Calculated properties

r2SCAN run on lithium strontium molybdenum nitride Li₂SrMo₂N₄ [R3̄m] finished: ρ = 6.28 g/cm3, cohesive energy E_c = 4.71 eV per atom
r2SCAN+rVV10 run on GeOF₂ [Cmcm] finished: ρ = 4.99 g/cm3, ΔE vs. competing phases = 19 meV/atom, cohesive energy E_c = 4.47 eV per atom
r2SCAN run on yttrium magnesium hydride YMgH₅ [P4/mmm] finished: ρ = 3.23 g/cm3, ΔE vs. competing phases = 61 meV/atom, cohesive energy E_c = 2.96 eV per atom
r2SCAN run on ScMg₃ intermetallic [P6₃/mmc] finished: ρ = 2.14 g/cm3, ΔE vs. competing phases = -8 meV/atom, cohesive energy E_c = 2.32 eV per atom, N(E_F) = 0.94 per eV per atom
r2SCAN run on actinium neptunium oxide AcNpO₄ [C2/m] finished: ρ = 9.94 g/cm3, ΔE vs. competing phases = 8 meV/atom, cohesive energy E_c = 6.76 eV per atom
r2SCAN run on potassium bismuth oxide K₇Bi₉O₂₄ [Pm] finished: ρ = 7.10 g/cm3, ΔE vs. competing phases = 30 meV/atom, cohesive energy E_c = 3.63 eV per atom, N(E_F) = 0.06 per eV per atom
PBE run on Ba3Mo4Rh2P6 [I4/mmm] finished: ρ = 6.35 g/cm3, ΔE vs. competing phases = 28 meV/atom, cohesive energy E_c = 5.00 eV per atom, N(E_F) = 0.60 per eV per atom
r2SCAN+rVV10 run on cesium platinum antimonide CsPt₂Sb₂ [I4/mmm] finished: ρ = 8.73 g/cm3, ΔE vs. competing phases = 77 meV/atom, cohesive energy E_c = 4.19 eV per atom, N(E_F) = 0.43 per eV per atom
r2SCAN+D4 run on 2M-WS₂ finished: ρ = 7.44 g/cm3, ΔE vs. competing phases = 176 meV/atom, N(E_F) = 0.32 per eV per atom; vs experiment: WS2 (P63/mmc): density = 7.51 g/cm³
r2SCAN run on cubic double perovskite BaBiO₃ finished: ρ = 7.83 g/cm3, ΔE vs. competing phases = 22 meV/atom, cohesive energy E_c = 4.52 eV per atom; vs experiment: BaBiO3 (orthorhombic): density = 7.88 g/cm³
r2SCAN run on YAuTe2 [P3m1] finished: ρ = 7.26 g/cm3, cohesive energy E_c = 4.00 eV per atom
r2SCAN run on CsKGeO3 [C2/m] finished: ρ = 4.13 g/cm3, ΔE vs. competing phases = 16 meV/atom, cohesive energy E_c = 4.22 eV per atom
r2SCAN+rVV10 run on mercury chromium oxide Hg₂CrO₄ [P2/c] finished: ρ = 7.00 g/cm3, ΔE vs. competing phases = 30 meV/atom, cohesive energy E_c = 3.59 eV per atom
r2SCAN run on Th4CN3 [Pm-3m] finished: ρ = 11.43 g/cm3, ΔE vs. competing phases = 1 meV/atom, cohesive energy E_c = 7.13 eV per atom, N(E_F) = 0.39 per eV per atom
r2SCAN run on Ta2CSb2 [P-3m1] finished: ρ = 10.43 g/cm3, ΔE vs. competing phases = 89 meV/atom, cohesive energy E_c = 6.05 eV per atom, N(E_F) = 0.40 per eV per atom
r2SCAN run on SrCa₂Ni₉ intermetallic [R3̄m] finished: ρ = 6.62 g/cm3, ΔE vs. competing phases = 26 meV/atom, cohesive energy E_c = 4.05 eV per atom, N(E_F) = 0.69 per eV per atom